Simulation summary

* Zn4B6O12Se (I-43m): r²SCAN vibrational contribution to the free energy at 50 K 105 meV/atom, vibrational contribution to the free energy at 100 K 104 meV/atom, vibrational contribution to the free energy at 200 K 99 meV/atom, vibrational contribution to the free energy at 298 K 88 meV/atom, vibrational contribution to the free energy at 600 K 27 meV/atom, vibrational contribution to the free energy at 1000 K -103 meV/atom
* Ir3Ge7-type molybdenum antimonide: r²SCAN vibrational contribution to the free energy at 50 K 25 meV/atom, vibrational contribution to the free energy at 100 K 21 meV/atom, vibrational contribution to the free energy at 200 K -2 meV/atom, vibrational contribution to the free energy at 298 K -35 meV/atom, vibrational contribution to the free energy at 600 K -182 meV/atom, vibrational contribution to the free energy at 1000 K -437 meV/atom
* TeSe2 (R-3m): r2SCAN+rVV10 vibrational contribution to the free energy at 50 K 18 meV/atom, vibrational contribution to the free energy at 100 K 11 meV/atom, vibrational contribution to the free energy at 200 K -18 meV/atom, vibrational contribution to the free energy at 298 K -59 meV/atom, vibrational contribution to the free energy at 600 K -229 meV/atom, vibrational contribution to the free energy at 1000 K -514 meV/atom
* CaCd2 (Imma): r²SCAN vibrational contribution to the free energy at 50 K 18 meV/atom, vibrational contribution to the free energy at 100 K 10 meV/atom, vibrational contribution to the free energy at 200 K -19 meV/atom, vibrational contribution to the free energy at 298 K -61 meV/atom, vibrational contribution to the free energy at 600 K -232 meV/atom, vibrational contribution to the free energy at 1000 K -520 meV/atom
* TbAgTe2 (P-42_1m): r2SCAN+rVV10 vibrational contribution to the free energy at 50 K 15 meV/atom, vibrational contribution to the free energy at 100 K 7 meV/atom, vibrational contribution to the free energy at 200 K -26 meV/atom, vibrational contribution to the free energy at 298 K -70 meV/atom, vibrational contribution to the free energy at 600 K -251 meV/atom, vibrational contribution to the free energy at 1000 K -550 meV/atom
* Tm2Mn2O7 (Fd-3m): r2SCAN+U vibrational contribution to the free energy at 50 K 71 meV/atom, vibrational contribution to the free energy at 100 K 69 meV/atom, vibrational contribution to the free energy at 200 K 61 meV/atom, vibrational contribution to the free energy at 298 K 46 meV/atom, vibrational contribution to the free energy at 600 K -34 meV/atom, vibrational contribution to the free energy at 1000 K -197 meV/atom
* BaMn2V2O8 (I4_1/acd): r2SCAN+U vibrational contribution to the free energy at 50 K 66 meV/atom, vibrational contribution to the free energy at 100 K 64 meV/atom, vibrational contribution to the free energy at 200 K 54 meV/atom, vibrational contribution to the free energy at 298 K 35 meV/atom, vibrational contribution to the free energy at 600 K -57 meV/atom, vibrational contribution to the free energy at 1000 K -234 meV/atom
* Cs2Au2TiTe4 (C222): r2SCAN+rVV10 vibrational contribution to the free energy at 50 K 16 meV/atom, vibrational contribution to the free energy at 100 K 6 meV/atom, vibrational contribution to the free energy at 200 K -28 meV/atom, vibrational contribution to the free energy at 298 K -73 meV/atom, vibrational contribution to the free energy at 600 K -258 meV/atom, vibrational contribution to the free energy at 1000 K -563 meV/atom
* TiCu2P (I41/amd): r²SCAN vibrational contribution to the free energy at 50 K 41 meV/atom, vibrational contribution to the free energy at 100 K 38 meV/atom, vibrational contribution to the free energy at 200 K 25 meV/atom, vibrational contribution to the free energy at 298 K 2 meV/atom, vibrational contribution to the free energy at 600 K -110 meV/atom, vibrational contribution to the free energy at 1000 K -318 meV/atom
* KBi2CuS4 (Cmc2_1): r²SCAN vibrational contribution to the free energy at 50 K 25 meV/atom, vibrational contribution to the free energy at 100 K 19 meV/atom, vibrational contribution to the free energy at 200 K -6 meV/atom, vibrational contribution to the free energy at 298 K -42 meV/atom, vibrational contribution to the free energy at 600 K -196 meV/atom, vibrational contribution to the free energy at 1000 K -459 meV/atom
* Y3SbO3 (C2/m): r²SCAN vibrational contribution to the free energy at 50 K 46 meV/atom, vibrational contribution to the free energy at 100 K 44 meV/atom, vibrational contribution to the free energy at 200 K 29 meV/atom, vibrational contribution to the free energy at 298 K 6 meV/atom, vibrational contribution to the free energy at 600 K -106 meV/atom, vibrational contribution to the free energy at 1000 K -312 meV/atom
* rubidium permanganate (Pnma): r²SCAN vibrational contribution to the free energy at 50 K 68 meV/atom, vibrational contribution to the free energy at 100 K 63 meV/atom, vibrational contribution to the free energy at 200 K 44 meV/atom, vibrational contribution to the free energy at 298 K 18 meV/atom, vibrational contribution to the free energy at 600 K -98 meV/atom, vibrational contribution to the free energy at 1000 K -305 meV/atom
* AmOBr (P4/nmm): r2SCAN+rVV10 vibrational contribution to the free energy at 50 K 35 meV/atom, vibrational contribution to the free energy at 100 K 30 meV/atom, vibrational contribution to the free energy at 200 K 9 meV/atom, vibrational contribution to the free energy at 298 K -22 meV/atom, vibrational contribution to the free energy at 600 K -159 meV/atom, vibrational contribution to the free energy at 1000 K -400 meV/atom
* Ba6CeO8 (Fm-3m): r²SCAN vibrational contribution to the free energy at 50 K 35 meV/atom, vibrational contribution to the free energy at 100 K 31 meV/atom, vibrational contribution to the free energy at 200 K 12 meV/atom, vibrational contribution to the free energy at 298 K -17 meV/atom, vibrational contribution to the free energy at 600 K -149 meV/atom, vibrational contribution to the free energy at 1000 K -383 meV/atom
* YMg2Ni9 (R-3m): r²SCAN vibrational contribution to the free energy at 50 K 36 meV/atom, vibrational contribution to the free energy at 100 K 34 meV/atom, vibrational contribution to the free energy at 200 K 19 meV/atom, vibrational contribution to the free energy at 298 K -6 meV/atom, vibrational contribution to the free energy at 600 K -125 meV/atom, vibrational contribution to the free energy at 1000 K -342 meV/atom
* perovskite calcium zirconium sulfide: r²SCAN vibrational contribution to the free energy at 50 K 36 meV/atom, vibrational contribution to the free energy at 100 K 33 meV/atom, vibrational contribution to the free energy at 200 K 17 meV/atom, vibrational contribution to the free energy at 298 K -10 meV/atom, vibrational contribution to the free energy at 600 K -134 meV/atom, vibrational contribution to the free energy at 1000 K -357 meV/atom
* baddeleyite-type titanium dioxide (P2_1/c): r²SCAN vibrational contribution to the free energy at 50 K 77 meV/atom, vibrational contribution to the free energy at 100 K 77 meV/atom, vibrational contribution to the free energy at 200 K 72 meV/atom, vibrational contribution to the free energy at 298 K 60 meV/atom, vibrational contribution to the free energy at 600 K -9 meV/atom, vibrational contribution to the free energy at 1000 K -155 meV/atom
* NaAgZr2F11 (P-1): r²SCAN vibrational contribution to the free energy at 50 K 47 meV/atom, vibrational contribution to the free energy at 100 K 44 meV/atom, vibrational contribution to the free energy at 200 K 29 meV/atom, vibrational contribution to the free energy at 298 K 4 meV/atom, vibrational contribution to the free energy at 600 K -110 meV/atom, vibrational contribution to the free energy at 1000 K -319 meV/atom
* BiAu3O6 (C2/m): r²SCAN vibrational contribution to the free energy at 50 K 58 meV/atom, vibrational contribution to the free energy at 100 K 55 meV/atom, vibrational contribution to the free energy at 200 K 41 meV/atom, vibrational contribution to the free energy at 298 K 19 meV/atom, vibrational contribution to the free energy at 600 K -85 meV/atom, vibrational contribution to the free energy at 1000 K -280 meV/atom
* CdZn3S4 (P-43m): r²SCAN vibrational contribution to the free energy at 50 K 37 meV/atom, vibrational contribution to the free energy at 100 K 33 meV/atom, vibrational contribution to the free energy at 200 K 16 meV/atom, vibrational contribution to the free energy at 298 K -12 meV/atom, vibrational contribution to the free energy at 600 K -137 meV/atom, vibrational contribution to the free energy at 1000 K -363 meV/atom
* In4Sn3O12 (P1): r²SCAN vibrational contribution to the free energy at 50 K 64 meV/atom, vibrational contribution to the free energy at 100 K 63 meV/atom, vibrational contribution to the free energy at 200 K 53 meV/atom, vibrational contribution to the free energy at 298 K 36 meV/atom, vibrational contribution to the free energy at 600 K -52 meV/atom, vibrational contribution to the free energy at 1000 K -225 meV/atom
* BaGe2 (Pnma): r²SCAN vibrational contribution to the free energy at 50 K 20 meV/atom, vibrational contribution to the free energy at 100 K 13 meV/atom, vibrational contribution to the free energy at 200 K -15 meV/atom, vibrational contribution to the free energy at 298 K -55 meV/atom, vibrational contribution to the free energy at 600 K -221 meV/atom, vibrational contribution to the free energy at 1000 K -501 meV/atom
* spinel CuRh2S4: r²SCAN vibrational contribution to the free energy at 50 K 43 meV/atom, vibrational contribution to the free energy at 100 K 41 meV/atom, vibrational contribution to the free energy at 200 K 28 meV/atom, vibrational contribution to the free energy at 298 K 6 meV/atom, vibrational contribution to the free energy at 600 K -104 meV/atom, vibrational contribution to the free energy at 1000 K -308 meV/atom
* CuInSeS (I2_12_12_1): r²SCAN vibrational contribution to the free energy at 50 K 29 meV/atom, vibrational contribution to the free energy at 100 K 24 meV/atom, vibrational contribution to the free energy at 200 K 2 meV/atom, vibrational contribution to the free energy at 298 K -31 meV/atom, vibrational contribution to the free energy at 600 K -174 meV/atom, vibrational contribution to the free energy at 1000 K -423 meV/atom
* LaFeTeO6 (P-31c): r2SCAN+U vibrational contribution to the free energy at 50 K 67 meV/atom, vibrational contribution to the free energy at 100 K 66 meV/atom, vibrational contribution to the free energy at 200 K 56 meV/atom, vibrational contribution to the free energy at 298 K 40 meV/atom, vibrational contribution to the free energy at 600 K -47 meV/atom, vibrational contribution to the free energy at 1000 K -218 meV/atom
* Ba2Sr(BO3)2 (C2/m): r²SCAN vibrational contribution to the free energy at 50 K 79 meV/atom, vibrational contribution to the free energy at 100 K 77 meV/atom, vibrational contribution to the free energy at 200 K 64 meV/atom, vibrational contribution to the free energy at 298 K 45 meV/atom, vibrational contribution to the free energy at 600 K -50 meV/atom, vibrational contribution to the free energy at 1000 K -227 meV/atom
* calcium phosphide (Ia-3): r2SCAN+rVV10 vibrational contribution to the free energy at 50 K 36 meV/atom, vibrational contribution to the free energy at 100 K 33 meV/atom, vibrational contribution to the free energy at 200 K 18 meV/atom, vibrational contribution to the free energy at 298 K -8 meV/atom, vibrational contribution to the free energy at 600 K -129 meV/atom, vibrational contribution to the free energy at 1000 K -349 meV/atom
* Ca3Al2(SeO3)6 (R-3c): r²SCAN vibrational contribution to the free energy at 50 K 71 meV/atom, vibrational contribution to the free energy at 100 K 70 meV/atom, vibrational contribution to the free energy at 200 K 61 meV/atom, vibrational contribution to the free energy at 298 K 44 meV/atom, vibrational contribution to the free energy at 600 K -40 meV/atom, vibrational contribution to the free energy at 1000 K -207 meV/atom
* InTeBr (P2_1/c): r2SCAN+rVV10 vibrational contribution to the free energy at 50 K 17 meV/atom, vibrational contribution to the free energy at 100 K 8 meV/atom, vibrational contribution to the free energy at 200 K -25 meV/atom, vibrational contribution to the free energy at 298 K -69 meV/atom, vibrational contribution to the free energy at 600 K -249 meV/atom, vibrational contribution to the free energy at 1000 K -547 meV/atom
* SiNF (Pmn2_1): r2SCAN+rVV10 vibrational contribution to the free energy at 50 K 100 meV/atom, vibrational contribution to the free energy at 100 K 99 meV/atom, vibrational contribution to the free energy at 200 K 93 meV/atom, vibrational contribution to the free energy at 298 K 82 meV/atom, vibrational contribution to the free energy at 600 K 17 meV/atom, vibrational contribution to the free energy at 1000 K -118 meV/atom
* AgCuGaF6 (C2/c): r²SCAN vibrational contribution to the free energy at 50 K 47 meV/atom, vibrational contribution to the free energy at 100 K 44 meV/atom, vibrational contribution to the free energy at 200 K 29 meV/atom, vibrational contribution to the free energy at 298 K 5 meV/atom, vibrational contribution to the free energy at 600 K -109 meV/atom, vibrational contribution to the free energy at 1000 K -317 meV/atom
* rock-salt YSb (Fm-3m): r2SCAN+rVV10 vibrational contribution to the free energy at 50 K 23 meV/atom, vibrational contribution to the free energy at 100 K 18 meV/atom, vibrational contribution to the free energy at 200 K -6 meV/atom, vibrational contribution to the free energy at 298 K -41 meV/atom, vibrational contribution to the free energy at 600 K -193 meV/atom, vibrational contribution to the free energy at 1000 K -455 meV/atom